First-principles data

Task: estimate the HSE06 on r2SCAN+rVV10 geometries result for (La, Ga) co-substituted perovskite BaTiO₃ (1 La on Ba sites and 1 Ga on Ti sites per 8 formula units) (a single unstressed quasi-random cell) (remark: not checked against measurements).
Answer: energy of formation from the perovskites, 0.875 BaTiO₃ + 0.125 LaGaO₃ 27.4 meV per formula unit